- gas-phase HfF4⁺ production via e⁻ + HfF4(OH2) → HfF4⁺ + H2O + 2e⁻: r2SCAN-D4//ωB97X-D3(BJ) (remark: not checked against measurements) thermodynamic threshold (T = 0 K) 14.46 eV
- the gas-phase dissociative electron attachment e⁻ + Mn(allyl)2 → Mn(allyl)⁻ + allyl: B2GP-PLYP-D3(BJ)//ωB97X-D3(BJ) (remark: not checked against measurements; a ground state's spin is unsure; spin-contaminated) thermodynamic threshold (T = 0 K) 1.40 eV
- gas-phase ion-pair formation e⁻ + SiH2(NEt2)2 → SiH2(NEt2)⁻ + NEt2⁺ (rearranged) + e⁻: r2SCAN-D4//ωB97X-D3(BJ) (remark: not checked against measurements) thermodynamic threshold (T = 0 K) 7.85 eV
- gas-phase dissociative electron attachment e⁻ + SiF4(py) → SiF3(py)⁻ (as loosely held pieces) + F, py: pyridine: r2SCAN-D4//ωB97X-D3(BJ) (remark: not checked against measurements) thermodynamic threshold (T = 0 K) 4.69 eV
- gas-phase ion-pair formation e⁻ + SnMe(CF3) → SnMe⁺ + CF3⁻ + e⁻: r2SCAN-D4//ωB97X-D3(BJ) (remark: not checked against measurements) thermodynamic threshold (T = 0 K) 7.65 eV
- the gas-phase dissociative ionization e⁻ + BCl2(acac) → BCl(acac) + Cl⁺ + 2 e⁻, acac: acetylacetonato: ωB97M-V//ωB97X-D3(BJ) (remark: not checked against measurements) thermodynamic threshold (T = 0 K) 16.36 eV
- the gas-phase dissociative electron attachment e⁻ + SnH(NMe2)2 → Sn(NMe2)2 + H⁻: PBE0-D3(BJ)//ωB97X-D3(BJ) (remark: not checked against measurements) thermodynamic threshold (T = 0 K) 0.61 eV
- the gas-phase dissociative ionization e⁻ + C5F10O → (CF3)2CFC(O)CF2 + F⁺ + 2 e⁻, parent molecule: perfluoro(3-methyl-2-butanone): B2GP-PLYP-D3(BJ)//ωB97X-D3(BJ) (remark: this method's mean absolute error is over its lab check's limit) thermodynamic threshold (T = 0 K) 22.14 eV